First-principles data

[r2SCAN+rVV10 with HSE06 band edges] ordered BaSe0.5S0.5 (space group R-3m), S antisite on the Se site (S(Se)) (remark: Its formation energy is below zero at every Fermi level, so either the crystal takes up this defect in bulk, or a competing phase that would limit it isn't listed): no. of unpaired e⁻ (charge +1) = 1, no. of unpaired e⁻ (charge 0) = 0.00
[r2SCAN meta-GGA] Ge7Si25 (space group P1), (-212) surface plane, top layer Ge5Si11, then Ge2Si14, from the bulk band edges: E_vac − E_VBM = 5.1 eV
[r2SCAN+rVV10 with HSE06 band edges] ordered SrSe0.75S0.25 (space group R-3m), N incorporated on the S sublattice (N(S)): (0/-1) defect level above the top of the valence band = 1.45 eV, (0/-1) defect level below the bottom of the conduction band = 1.64 eV
[r2SCAN+rVV10] Sr4Bi3 (space group I-43d), (110) surface, ending in Bi over Sr: workfunction = 4.2 eV
[r2SCAN with HSE06 band edges] LiNbO2 (space group P63/mmc), Li-site vacancy (V(Li)), in the growth that favours it most: midgap formation energy = -0.57 eV
[r2SCAN with HSE06 band edges] Hg2ZnS3 (space group Cmc21), S antisite on the Zn site (S(Zn)) (remark: further charges may be stable): emission linewidth at 300 K for electron capture by the +2 charge state = 0.36 eV
[r2SCAN meta-GGA] orthorhombic WO3 (space group Pbcn), (110) surface plane, top layer WO, then 2 O, from the bulk band edges: E_vac − E_CBM = 6.7 eV; vs measured: WO3 (P21/c): electron affinity = 6.4 eV
[r2SCAN+U] Ti8O15 (space group P-1), (001) surface plane, top layer O, then Ti2O: surface energy σ = 1.3 J/m^2
[r2SCAN meta-GGA] monoclinic NiP2 (space group C2/c), (20-1) surface, ending in P over Ni: surface energy σ = 1.4 J/m^2
[HSE06 hybrid DFT] BaCu2GeSe4 (space group P3121), Cr incorporated on the Cu sublattice (Cr(Cu)): (+1/0) defect level above the top of the valence band = 0.70 eV, (+1/0) defect level below the bottom of the conduction band = 0.97 eV
[r2SCAN+U] CrxRu1−xO2 (x = 0.5) (space group P42/mnm), random-alloy phase: mean abs. μ_spin in Cr spheres = 2.13 Bohr magnetons, mean abs. μ_spin in Ru spheres = 0.97 Bohr magnetons, mean abs. μ_spin in O spheres = 0.10 Bohr magnetons
[r2SCAN+rVV10] Cd2TeSe (space group I-42d), (001) surface, ending in half a plane of Cd over TeSe: displacement of surface cadmium atoms away from the middle of the slab = -1.41 Å
[r2SCAN meta-GGA] Sc2Rh5ZnB2 (space group P4/mbm), hafnium dissolved at low concentration (remark: it replaces Sc; with a chemical potential of -2.9 eV for the replaced atom): solution enthalpy referenced to the pure solute element = -2.83 eV
[r2SCAN meta-GGA] chalcopyrite CuInS2 (space group I-42d), (001) surface, ending in half a plane of CuIn over 2 S, from the bulk band edges: E_vac − E_VBM = 4.4 eV; vs measured: CuInS2 (I-42d): ionisation energy = 5.05 eV
[r2SCAN meta-GGA] CoPt (space group Pmma), (100) surface plane, top layer CoPt, then CoPt: displacement of surface cobalt atoms away from the middle of the slab = -0.08 Å, displacement of surface platinum atoms away from the middle of the slab = 0.02 Å
[r2SCAN meta-GGA] ZrCu (space group Cm), (110) surface, ending in Cu over Zr and Zr and, on the other side, ending in Zr over Cu and Zr: mean specific surface energy = 1.73 J/m^2, mean tensile surface stress averaged over in-plane directions = 0.9 N/m
[r2SCAN meta-GGA] VNbGaC (space group P63/mmc), random-alloy phase: enthalpy of mixing = 33.4 meV atom⁻¹, regular solution parameter Ω = 0.267 eV per shared site, crystallographic density Dx = 7.11 g cm⁻³, volume in excess of the Vegard's law prediction = 0.8 %
[r2SCAN+rVV10 with HSE06 band edges] CdInAsS (space group R3m), Tb incorporated on the Cd sublattice (Tb(Cd)) (remark: 4f levels left out): (+1/0) defect level above the top of the valence band = 0.91 eV, (+1/0) defect level below the bottom of the conduction band = 0.01 eV
[r2SCAN meta-GGA] HoMo6Se8 (space group R-3), (11-20) surface plane, top layer Se, then Se and Mo: surface energy σ = 0.4 J/m^2
[r2SCAN with HSE06 band edges] Mg5CdS6 (space group C2/m), Cd vacancy, in the growth that favours it most (remark: further charges may be stable): E_form at the VBM (q = +4) = 0.66 eV, E_form at the VBM (q = +2) = 0.84 eV, E_form at the VBM (q = +1) = 1.94 eV, E_form at the VBM (q = 0) = 2.21 eV, E_form at the VBM (q = -2) = 3.18 eV
[r2SCAN+rVV10] C6H8MnO4 (space group C2/c), (010) surface plane, top layer MnH2O2, then 2 H: site-projected magnetic moment of the outermost Mn atoms = 4.04 Bohr magnetons
[r2SCAN meta-GGA] CaCr2Al20 (space group Fd-3m), (100) surface plane, top layer Ca (out of CaAl4), then 4 Al and, on the other side, top layer 2 Al, then 4 Al (out of CaAl4) and 2 Al: mean specific surface energy = 1.09 J/m^2, mean tensile surface stress averaged over in-plane directions = 2.4 N/m
[HSE06 hybrid DFT] α-quartz GeO2, O-site vacancy (V(O)) (remark: at or just beyond a band edge in HSE06): (0/-1) defect level above the top of the valence band = 5.76 eV, (0/-1) defect level below the bottom of the conduction band = -0.29 eV
[r2SCAN+rVV10 with HSE06 band edges] CsAgCl2 (space group Cmcm), F incorporated on the Cl sublattice (F(Cl)), site 4c at 0 0.72 0.25: no. of unpaired e⁻ (charge +1) = 1, no. of unpaired e⁻ (charge 0) = 0.00, no. of unpaired e⁻ (charge -2) = 0.00